{"compound": "(N2)_i in a-InZnO (In:Zn = 5:1)", "system": "defect charge 0, in molecular form as N2, without metal–nitrogen bonding", "method": "r²SCAN", "remark": "a learned potential made the glass", "nitrogen–nitrogen bond length [angstrom]": 1.097, "highest harmonic vibrational frequency of the defect atoms (host fixed) [cm⁻¹]": 2354, "mean Bader atomic charge QB of the specified N atoms [e]": -0.07}
{"compound": "intact N2 molecule in the interstitial space of amorphous In–Ga–Zn oxide (In/Ga/Zn = 10/1/1)", "system": "charge 0, as an N2 molecule, with N bonded to Zn at 2.26 Å, and N bonded to no metal", "method": "r²SCAN", "remark": "a learned potential made the glass", "nitrogen–nitrogen bond length [angstrom]": 1.094, "highest harmonic vibrational frequency of the defect atoms (host fixed) [cm⁻¹]": 2385, "mean Bader atomic charge QB of the specified N atoms [e]": -0.04}
{"compound": "N2 interstitial in melt-quenched amorphous InGaZnO4 (quench rate: 3 K/ps)", "system": "charge 0, as an N2 molecule, with N bonded to In at 2.54 Å, and N bonded to no metal", "method": "r²SCAN", "remark": "a learned potential made the glass", "nitrogen–nitrogen bond length [angstrom]": 1.095, "highest harmonic vibrational frequency of the defect atoms (host fixed) [cm⁻¹]": 2373, "mean Bader atomic charge QB of the specified N atoms [e]": -0.06}